CrMg3S4 in I4/mcm, No. 140; r²SCANh; volume 17.4 Å³/atom
Al3Pt5 in Pbam, No. 55; DFT (PBE); volume 14.9 Å³/atom
Co2NiO4 in P4122, No. 91; r²SCAN+U; volume 9.7 Å³/atom
PuK3Rb2Cl8 in C2/m, No. 12; r²SCAN+rVV10; volume 33.5 Å³/atom
ReCl4 in Fdd2, No. 43; r²SCAN+rVV10; volume 22.7 Å³/atom
AsF3 in Pna21, No. 33; r²SCAN+D4; volume 15.5 Å³/atom
NiNa2KO2 in I4/mmm, No. 139; DFT (r2SCAN); volume 16.2 Å³/atom
W2Ti3Si3 in P63/mcm, No. 193; DFT (PBE); volume 15.3 Å³/atom